Task: estimate the r2SCAN+rVV10 result for Bi<sub>2</sub>TeSe<sub>6</sub> (space group #12).
Answer: density 6.11 g/cm³, energy above competing phases 60 meV/atom and cohesive energy 2.83 eV/atom

Task: estimate the r2SCAN+rVV10 result for Cu<sub>4</sub>SO<sub>4</sub>Se (space group #82).
Answer: net magnetic moment 0.0 μB per atom

Task: estimate the r2SCAN+U result for PdCuO<sub>2</sub> (space group #10).
Answer: formation energy -0.7 eV per atom

Q: What does r2SCAN meta-GGA give for Cu<sub>5</sub>YO<sub>4</sub> (space group #15)?
A: The net magnetic moment is 0.0 μB per atom.